Simulation summary

Within r²SCAN+rVV10, BaSrSbI (R3m) is found to have a DOS effective mass m_d* of the conduction band of 1.4 m_0, an electron effective density of states (Nc) at 300 K of 4.1e+19 cm⁻³, a CB1–CB2 separation of 1.14 eV, a m_h* of 4.0 m_0, a m*_DOS,h of 7.3 m_0 and a 300 K effective density of valence-band states N_V of 4.9e+20 cm⁻³.